Ti3Pt2NiGe3 (Imm2, no. 44)
functional: r²SCAN
cell parameter a: 4.124 angstrom
b-axis lattice constant: 12.37 angstrom
unit-cell edge length c: 5.874 angstrom

GaAl5P4As2 (Cm, no. 8)
functional: r²SCAN
cell parameter a: 14.52 angstrom
b-axis lattice constant: 3.907 angstrom
unit-cell edge length c: 9.329 angstrom

V2MoAl (P42/mmc), Cr substituting for Mo, 1 in 8
functional: r²SCAN
cell parameter a: 4.782 angstrom
unit-cell edge length c: 4.912 angstrom
average nearest-neighbor distance at the 14-coordinate dopant site: 2.772 angstrom
atomic volume change ΔΩ/Ω0: -1.065 %

Ga3AlSb4 (C2221, no. 20), In-on-Al substitution (InAl), 1 out of 4
functional: r²SCAN
cell parameter a: 12.34 angstrom
b-axis lattice constant: 12.33 angstrom
unit-cell edge length c: 6.167 angstrom
average nearest-neighbor distance at the 4-coordinate dopant site: 2.796 angstrom
atomic volume change ΔΩ/Ω0: 1.135 %

Ru2RhCo3Al6 (Pm, no. 6)
functional: r²SCAN
cell parameter a: 6.475 angstrom
b-axis lattice constant: 2.933 angstrom
unit-cell edge length c: 8.204 angstrom

Si8C7Ge (F-43m)
functional: r²SCAN
cell parameter a: 9.032 angstrom

W5CrN6 (P3m1)
functional: r²SCAN
cell parameter a: 2.937 angstrom
unit-cell edge length c: 18.50 angstrom

VWGeSi3 (P4mm), Sb substituting for Ge, 1 in 4
functional: r²SCAN
cell parameter a: 3.221 angstrom
unit-cell edge length c: 7.941 angstrom
average nearest-neighbor distance at the 10-coordinate dopant site: 2.735 angstrom
atomic volume change ΔΩ/Ω0: 2.271 %